1. PtAl$_{2}$ in Fm$\bar{3}$m, cubic, Al_Pt–V_Pt defect complex: DFT (PBEsol) (remark: not checked against measurements) binding energy E$_{b}$ (Pt vacancy and Al on Pt's site, energy cost of separating the pair) -0.04 eV
2. Ge on Sn's site beside a vacancy of S in free-standing monolayer 1T-SnS2: rev-vdW-DF2 (remark: not checked against measurements) binding energy E$_{b}$ (neutral defects, energy cost of separating the pair) 0.34 eV
3. C_S/V_S complex (vacancy on the opposite side of the layer) in free-standing monolayer 2H-MoS$_{2}$: r2SCAN+rVV10 (remark: not checked against measurements) binding energy E$_{b}$ (neutral defects, energy cost of separating the pair) 1.29 eV
4. VSi2 in P6222, Si on V's site paired with one V vacancy: DFT (PBEsol) (remark: not checked against measurements) binding energy E$_{b}$ (V vacancy and Si on V's site, energy cost of separating the pair) 0.32 eV